Calculated properties

[rev-vdW-DF2] SeTeW (No. 187), neutral tellurium-on-selenium antisite defect, under -0.5% of biaxial strain in the (0001) plane, 24-atom cell: mean outward NN displacement Δr around the defect = 0.049 Å, maximum host-atom displacement Δr_max = 0.050 Å
[DFT (LDA)] Y3In3AlGaN8 (Cm): electron effective mass m* = 0.18 m0
[DFT-PBE] Nb3Ti (No. 225): density = 7.622 g/cm³, average nearest-neighbor distance = 2.848 Å, lattice parameter a = 6.578 Å, average distance between Nb and its 8 nearest neighbours = 2.848 Å, average distance between Ti and its 8 nearest neighbours = 2.848 Å
[PBE0@PBE] Li2TaNbO6 (R3): theoretical largest gap near E_F = 6.160 eV, theoretical electronic gap between occupied and empty levels = 6.160 eV
[PET-OMat-S (machine-learned potential)] Be2MnCo (Fm-3m), Al substituting for Co, 1 in 8: ΔE_sub = 0.6 eV
[rVV10] TaSn4S10 (P-3m1), neutral Sn vacancy (site 2 of 2), 45-atom cell: mean outward NN displacement Δr around the defect = -0.099 Å, maximum host-atom displacement Δr_max = 0.216 Å
[DFT-PBE] NaSbSSe (R3m): C33 = 56.13 GPa, C44 = 21.02 GPa, Poisson's ratio (Voigt–Reuss–Hill average) = 0.255, polycrystalline P-wave velocity = 4.051 km/s, polycrystalline transverse sound velocity = 2.323 km/s, θ_D from elastic constants = 263.4 K
[DFT-PBE] C16 NiZr2 (No. 140), neutral carbon interstitial, 24-atom cell: maximum host-atom displacement Δr_max = 0.423 Å